Simulation summary

| Compound | Space group | System | Method | Theoretical band gap [eV] | experiment |
|---|---|---|---|---|---|
| ZrNbMo₂SiGe | #6 | superlattice with 1/1 periodicity | HSE06 | 0.0 | - |
| VRu₂Zn | #123 | - | MS-PBEl | 0.0 | - |
| FeB-type zirconium monogermanide | - | - | r2SCAN+D3(BJ) | 0.0 | band gap 0 eV (metallic, no gap) |
| Ti₂Ta₂Ru₂Co₃Ni₃ | #160 | superlattice with 2/2 periodicity | r2SCAN+rVV10 | 0.0 | - |
| SrPbH₂O₂ClBr | #156 | superlattice with 1/1 periodicity | TASK | 4.9 | - |
| K₄Sn₄As₂SbP | #8 | - | PBEsol+D3(BJ) | 0.3 | - |
| Ca₂Pb₂AsP | #99 | - | LDA | 0.0 | - |
| Pd₄Ag₂ZnHg | #51 | superlattice with 2/2 periodicity | HSE12s | 0.0 | - |
| Rh₆FeIr | #187 | superlattice with 1/1 periodicity | PBEsol | 0.0 | - |
| BaSrGa₆Al₂ | #99 | superlattice with 1/1 periodicity | optB88-vdW | 0.0 | - |
| Ag₂Pt | #164 | - | HSE06 | 0.0 | - |
| SrRhNiSb₂ | #129 | - | HSE06 | 0.0 | - |
| FeNiPd3Au | Pmmm | 1 + 1 superlattice | PBEsol | 0.0 | - |
| zinc-blende BP | F-43m | - | DD-PBE0 | 1.8 | band gap 2.1 eV (indirect) |
| HfZrO₄ (HZO) | #4 | superlattice with 2/2 periodicity | r2SCAN | 4.1 | - |
| B27-titanium monoboride | - | - | r2SCAN | 0.0 | band gap 0 eV (a metal, no gap) |
| AgAlS₂ (silver aluminum sulfide) | #156 | - | DSH | 3.1 | AgAlS2 (chalcopyrite, I-42d): band gap 3.13 eV |
| LaCuAuGe₂ | #119 | - | vdW-DF3-opt2 | 0.0 | - |
| TiO2 | I41/amd | - | DD-r2SCANH | 6.6 | TiO2 (phase not stated): band gap 3.2 eV (bulk) |
| CrMoB | #125 | superlattice with 2/2 periodicity | r2SCAN+rVV10 | 0.0 | - |
| NaCaCl₃ | #161 | - | HSE06 | 6.9 | - |
| Cu₂GeSSe₂ | #36 | - | HSEsol | 0.9 | - |
| NbMoWAl | #123 | superlattice with 1/1 periodicity | HSE06 | 0.0 | - |
| Y₂AuMg | #225 | - | HSE06 | 0.0 | - |
| Ti₆TeS | #12 | superlattice with 2/2 periodicity | PBEsol | 0.0 | - |